Computed values

[r²SCAN+rVV10] CoSi2(111) (bare, Si-Co-Si termination), reaction HfCl4 → HfCl3* + Cl* at a full inhibitor layer of butanethiol (bound by BuSH → C4H9S* + H*; 3.6 per nm²), less one molecule per cell,, 1.10 nm² of surface per supercell: reacting Hf-Cl distance at the transition state = 3.21 Å, reacting Hf-Si distance at the transition state = 2.88 Å, reacting Cl-Si distance at the transition state = 2.16 Å
[r²SCAN+rVV10] clean, unfunctionalized surface of amorphous Al2O3, reaction HfCl4 → HfCl3* + Cl* at a full inhibitor layer of aniline (bound by aniline → C6H6N* + H*; 2.7 per nm²), less one molecule per cell,, 1.11 nm² of surface per supercell (remark: one patch of a glass that a learned potential made): reacting Hf-Cl distance at the transition state = 3.73 Å, reacting Hf-O distance at the transition state = 2.00 Å, reacting Cl-Al distance at the transition state = 2.23 Å